Within r²SCAN, Ca3MnN3(010) (Cmcm) (Ca-terminated, with 2 Ca beneath, from the bulk band edges) (remark: The ionisation energy lies outside the usual range, so it may be wrong) is found to have a valence band maximum below the vacuum level of 1.67 eV. Within HSE06, the (310) surface of CrF4 (C2/c) (ending in F over half a plane of F, F, half a plane of F, F, F, Cr2F, 2 F, half a plane of F, F, 2 Cr, 3 F, half a plane of F and F, from the bulk band edges) is found to have a valence band maximum below the vacuum level of 10.91 eV. Within r²SCAN, double perovskite Sr2CuWO6(001) (terminated by a half-occupied layer of Sr, with O beneath, from the bulk band edges) is found to have a valence band maximum below the vacuum level of 3.06 eV. Er(OH)2Cl(100) (P21/m) (O-terminated, with H beneath, from the bulk band edges) was studied in r²SCAN+rVV10 (remark: 4f levels left out), where its valence band maximum below the vacuum level equals 7.41 eV. SrAg2GeF8(001) (P2/m) (terminated by a half-occupied layer of Ag, with F beneath, from the bulk band edges) was studied in r²SCAN, where its valence band maximum below the vacuum level equals 5.19 eV. Within HSE06, the (100) surface of SrMo2O2(P2O7)2 (P21/c) (ending in O over half a plane of O, O, Mo and P, from the bulk band edges) is found to have a valence band maximum below the vacuum level of 8.74 eV. Within r²SCAN, In2AlP3(100) (I-4m2) (In2AlP3-terminated, with In2AlP3 beneath, from the bulk band edges) is found to have a valence band maximum below the vacuum level of 5.52 eV. The (241) surface of CsCdAuS2 (Cmme) (ending in S over Cs, from the bulk band edges) was studied in r²SCAN+rVV10, where its valence band maximum below the vacuum level equals 4.79 eV. Within r²SCAN, Ca3Sn2O7(010) (Cmc21) (terminated by 4 O, with 3 O beneath, from the bulk band edges) is found to have a valence band maximum below the vacuum level of 6.48 eV. orthorhombic perovskite BaTiO3(100) (BaO-terminated, with TiO2 beneath, from the bulk band edges) was studied in HSE06, where its valence band maximum below the vacuum level equals 3.75 eV. The (310) surface of HfNbO4 (I41md) (ending in 2 O over 2 O, HfNb and 2 O, from the bulk band edges) was studied in r²SCAN, where its valence band maximum below the vacuum level equals 4.07 eV. SrMnO3(110) (C2221) (Sr-terminated, with O beneath, from the bulk band edges) was studied in r²SCAN+U, where its valence band maximum below the vacuum level equals 5.00 eV. Within HSE06, Ti2Pt2GaBi(112) (I-42d) (terminated by a half-occupied layer of Ti, with GaBi beneath, from the bulk band edges) is found to have a valence band maximum below the vacuum level of 4.32 eV. Within HSE06, Na2MgSn(10-10) (P63/mmc) (terminated by a half-occupied layer of Mg, with Na2Sn beneath, from the bulk band edges) is found to have a valence band maximum below the vacuum level of 2.84 eV. Within HSE06, LiN3(100) (C2/m) (N-terminated, with LiN beneath, from the bulk band edges) is found to have a valence band maximum below the vacuum level of 6.79 eV. Within r²SCAN+rVV10, the (10-1) surface of Cs3AlP2 (P21/c) (ending in Cs over Cs and 2 Cs, from the bulk band edges) is found to have a valence band maximum below the vacuum level of 1.84 eV. Within r²SCAN+U, the (010) surface of Na2VO(P2O7) (P21/c) (Na-terminated, with O and O beneath, from the bulk band edges) is found to have a valence band maximum below the vacuum level of 5.42 eV. CsKMo3O10(010) (P-1) (K-terminated, with O beneath, from the bulk band edges) was studied in r²SCAN, where its valence band maximum below the vacuum level equals 5.90 eV. Within r²SCAN, La2MgO4(103) (I4/mmm) (terminated by a half-occupied layer of O, with O and La beneath, from the bulk band edges) is found to have a valence band maximum below the vacuum level of 5.69 eV. Within r²SCAN+rVV10, CuSbS3(11-20) (R-3) (S-terminated, with 2 S and Cu2Sb2 beneath, from the bulk band edges) is found to have a valence band maximum below the vacuum level of 5.81 eV. Within HSE06, the (001) surface of Sc2V3O8 (P-1) (ending in Sc over 2 O, from the bulk band edges) is found to have a valence band maximum below the vacuum level of 2.65 eV. Within r²SCAN+U, the (10-11) surface of Ba3NiRu2O9 (P63/mmc) (ending in half a plane of Ni over Ba2O6, from the bulk band edges) is found to have a valence band maximum below the vacuum level of 4.60 eV. The (001) surface of Gd3BiO7 (P-1) (ending in half a plane of Bi over 2 O, from the bulk band edges) was studied in r²SCAN, where its valence band maximum below the vacuum level equals 5.40 eV. Within r²SCAN, Sr2CaTeO6(10-1) (P21/c) (O-terminated, with O beneath, from the bulk band edges) is found to have a valence band maximum below the vacuum level of 6.32 eV.